Calculated properties

YCoSn [Pnma], (101) surface; RPBE (remark: on (101), N next to Y, H to Co and Y); dissociation barrier of adsorbed NH₃ (RPBE) 0.69 eV; RPBE transition-state energy for NH₃ dissociation -0.053 eV; final-state energy E_FS for NH₃ dissociation (adjacent fragments, RPBE) -1.14 eV